Within DFT-r2SCAN, Cu3Zn2S4 (space group Pm) (no spin) is found to have a density of 4.69 g/cc, an E_coh of 3.49 eV/atom and a density of states at the Fermi energy of 0.305 per eV per atom.

O4 Sb1 Ta1 (space group #15) was studied in DFT-r2SCAN, where its formation energy per atom equals -2.42 eV/atom.